* MoSeTe, sheet, biaxially strained in plane by +2%: PBE elastic strain energy 9.615 meV/atom, average in-plane stress (tensile positive) 2.137 N/m
* Ge$_5$Si$_{11}$ (space group Pm), -2% biaxial strain parallel to (010): PET-OMAD-S (machine-learned potential) elastic strain energy 8.511 meV/atom, mean in-plane normal stress in the tension-positive convention -3.331 GPa
* O3-NaScO$_2$, +3% biaxial strain parallel to (0001): PBEsol elastic strain energy 19.50 meV/atom, mean in-plane normal stress in the tension-positive convention 8.816 GPa
* BaZrO$_3$ (space group I4/mcm), under uniaxial strain of -0.5% in the [001] direction: PBEsol elastic strain energy 0.335 meV/atom, axial stress under uniaxial loading (tensile positive) -1.370 GPa
* rock-salt LiH, under uniaxial strain of -1% in the [111] direction: LDA elastic strain energy 0.373 meV/atom, axial stress under uniaxial loading (tensile positive) -1.076 GPa
* PtCoO2 (space group R-3m), +1.5% biaxial strain in the (11-20) plane: PET-OMAD-S (machine-learned potential) elastic strain energy 7.340 meV/atom, mean in-plane normal stress in the tension-positive convention 7.667 GPa
* Sr$_2$ZrTiO$_6$ (space group I4/m), +1% axial strain along [001] at fixed cross-section: PET-MAD-S 1.6 (machine-learned potential) elastic strain energy 1.235 meV/atom, axial stress under uniaxial loading (tensile positive) 3.081 GPa
* Ta$_3$NbN$_4$O$_4$ (space group Cm), +2% biaxial strain parallel to (001): MACE-MPA-0 (machine-learned potential) elastic strain energy 12.55 meV/atom, mean in-plane normal stress in the tension-positive convention 7.130 GPa
* GaBP$_2$ (space group P3m1), +1% biaxial strain parallel to (0001): PBEsol elastic strain energy 2.419 meV/atom, mean in-plane normal stress in the tension-positive convention 2.460 GPa
* rhombohedral graphite (C) (space group R$\bar{3}$m), +0.75% biaxial strain parallel to (0001): rev-vdW-DF2 elastic strain energy 3.647 meV/atom, mean in-plane normal stress in the tension-positive convention 8.982 GPa
* V6O13 (space group C2/m), -1% biaxial strain in the (001) plane: CHGNet 0.3.0 (machine-learned potential) elastic strain energy 2.034 meV/atom, mean in-plane normal stress in the tension-positive convention -2.651 GPa
* Pt$_2$GeSi (space group Pmc2$_1$), under uniaxial strain of +0.75% in the [010] direction: MACE-MPA-0 (machine-learned potential) elastic strain energy 0.395 meV/atom, axial stress under uniaxial loading (tensile positive) 1.063 GPa
* CoPd (space group R$\bar{3}$m), -1.5% biaxial strain parallel to (10$\bar{1}$0): EAM (force field) elastic strain energy 5.300 meV/atom, mean in-plane normal stress in the tension-positive convention -4.302 GPa
* ScTaCl$_8$ (space group P2), -1% biaxial strain parallel to (001): PBE+D3(BJ) elastic strain energy 0.619 meV/atom, mean in-plane normal stress in the tension-positive convention -0.384 GPa
* Co6Pd (space group P-3m1), +1.5% biaxial strain in the (0001) plane: MEAM (force field) elastic strain energy 5.786 meV/atom, mean in-plane normal stress in the tension-positive convention 5.088 GPa
* Ru$_2$CoNiSi$_8$ (space group C2/m), (001) biaxial strain, ε$_∥$ = +2%, ε$_⊥$ = 0: MACE-MPA-0 (machine-learned potential) elastic strain energy 13.85 meV/atom, mean in-plane normal stress in the tension-positive convention 7.522 GPa
* SnSiO$_4$ (space group Pnc2), sheared by +1.12% between the [001] and [010] axes: PBE elastic strain energy 0.118 meV/atom, shear stress 0.311 GPa
* InAs, under uniaxial strain of -1% in the [111] direction: GFN1-xTB (tight binding) elastic strain energy 0.417 meV/atom, axial stress under uniaxial loading (tensile positive) -0.481 GPa
* Ba$_2$SnTiO$_6$ (space group Amm2), under uniaxial strain of +1.5% in the [010] direction: rigid-ion Morse (force field) (remark: doubtful) elastic strain energy 2.187 meV/atom, axial stress under uniaxial loading (tensile positive) 3.424 GPa
* Cd$_2$SeTe (space group P3m1), under uniaxial strain of -2% in the [1$\bar{1}$00] direction: PBEsol elastic strain energy 1.641 meV/atom, axial stress under uniaxial loading (tensile positive) -0.790 GPa
* MgZn$_3$O$_4$ (space group P3m1), +1.2% biaxial strain parallel to (0001): PET-OMAD-S+D3(BJ) (machine-learned potential) elastic strain energy 2.060 meV/atom, mean in-plane normal stress in the tension-positive convention 2.317 GPa
* WMo$_3$SeTe$_7$ (space group P3m1), +3% axial strain along [11$\bar{2}$0] at fixed cross-section: rev-vdW-DF2 (remark: doubtful) elastic strain energy 8.257 meV/atom
* cubic AlP, (001) biaxial strain, ε$_∥$ = +2%, ε$_⊥$ = 0: PBEsol elastic strain energy 9.513 meV/atom, mean in-plane normal stress in the tension-positive convention 3.580 GPa
* SnPbSSe, sheet, biaxially strained in plane by +2.25%: PET-OMAD-S (machine-learned potential) elastic strain energy 9.898 meV/atom, average in-plane stress (tensile positive) 1.512 N/m